crystal	symmetry	method	result
NaAc2TaO6	P21/c	r2SCAN	mean Bader basin volume (Na) 7.4 Å³; mean Bader basin volume (Ac) 21.4 Å³; mean Bader basin volume (Ta) 8.8 Å³; mean Bader basin volume (O) 14.4 Å³
Ca4Mn2Al2O11	Fmmm	r2SCAN+U	mean electron mass 0.59 m_e
ScHfSb2	R-3m	r2SCAN	colour CIELAB (L*) 70; colour CIELAB (a*) 1; colour CIELAB (b*) 0.00; colour CIELAB (C*) 1
MnCr3(PO4)6	P1	r2SCAN+U	electron density of states mass 6.1 m_e; effective density of conduction states at 300 K 3.8e+20 per cm³; distance to the next conduction band of its spin 0.01 eV; distance to the conduction bottom of the other spin 1.85 eV; hole mass 8.5 m_e; hole density of states mass 5.5 m_e